Co<sub>2</sub>Al<sub>3</sub> (P-3m1, No. 164) by MVS -> density of states within about 0.2 eV of the Fermi level 0.779 states/eV per atom
L12 Ni<sub>3</sub>In by HISS -> density of states within about 0.2 eV of the Fermi level 0.297 states/eV per atom, spin polarisation near the Fermi level -1.39 %, largest spin moment on one atom 0.571 μB
Sc<sub>4</sub>Au<sub>3</sub>In (R-3m, No. 166), +2% biaxial strain parallel to (10-10) by DFT (PBEsol) -> density of states within about 0.2 eV of the Fermi level 0.833 states/eV per atom, energy relative to the unstrained cell 7.469 meV/atom, mean in-plane stress, positive in tension 2.888 GPa
AuAs (Imma, No. 74), using the AuP cell parameters by PBEsol+D3(BJ) -> density of states within about 0.2 eV of the Fermi level 0.046 states/eV per atom
YScIrNi (F-43m, No. 216) by DFT-LDA -> density of states within about 0.2 eV of the Fermi level 0.525 states/eV per atom, mean Fermi velocity 5.891 10⁵ m/s
beta-Sn (I41/amd), +1.5% uniaxial strain along [100], other dimensions held by MS-B86bl -> density of states within about 0.2 eV of the Fermi level 0.475 states/eV per atom, mean Fermi velocity 12.89 10⁵ m/s
TaNbCN (Pmma, No. 51) by AM05 -> density of states within about 0.2 eV of the Fermi level 0.441 states/eV per atom
TaCrSiC<sub>3</sub> (P3m1, No. 156) by HSE06 hybrid DFT -> density of states within about 0.2 eV of the Fermi level 0.236 states/eV per atom, spin polarisation near the Fermi level -41.02 %, largest spin moment on one atom 2.346 μB
PtSi (C2/m, No. 12) by vdW-DF-cx -> density of states within about 0.2 eV of the Fermi level 0.306 states/eV per atom, mean Fermi velocity 10.65 10⁵ m/s
HfNbN<sub>2</sub> (P6<sub>3</sub>/mmc, No. 194) by HSE06 hybrid DFT (remark: doubtful) -> density of states within about 0.2 eV of the Fermi level 0.435 states/eV per atom
Sr2Zn3Al (P-6m2) by r2SCAN meta-GGA -> density of states within about 0.2 eV of the Fermi level 0.626 states/eV per atom, Drude plasma energy (mean over directions) 4.936 eV, Drude plasma energy (in the basal plane) 5.203 eV, Drude plasma energy (along c) 4.354 eV, resistivity times mean free path, ρλ (mean over directions) 12.95 10⁻¹⁶ Ω m², resistivity times mean free path, ρλ (in the basal plane) 11.71 10⁻¹⁶ Ω m²
YZr2B6 (P6/mmm) by optB88-vdW -> density of states within about 0.2 eV of the Fermi level 0.176 states/eV per atom
Hf2TiTe6 (P-3m1) by MS2 -> density of states within about 0.2 eV of the Fermi level 0.344 states/eV per atom
LaAg<sub>4</sub>Zn (Cmmm, No. 65) by LDA (VWN) -> density of states within about 0.2 eV of the Fermi level 0.613 states/eV per atom
RuB (P6<sub>3</sub>/mmc, No. 194) by DFT (PBEsol) -> density of states within about 0.2 eV of the Fermi level 0.780 states/eV per atom, mean Fermi velocity 3.817 10⁵ m/s, Drude plasma energy (mean over directions) 6.265 eV, Drude plasma energy (in the basal plane) 5.454 eV, Drude plasma energy (along c) 7.633 eV, resistivity times mean free path, ρλ (mean over directions) 6.041 10⁻¹⁶ Ω m²
monoclinic ordered Ta<sub>0.75</sub>Nb<sub>0.25</sub>As<sub>0.25</sub>Sb<sub>0.75</sub> (Cm, #8) by optB88-vdW -> density of states within about 0.2 eV of the Fermi level 0.245 states/eV per atom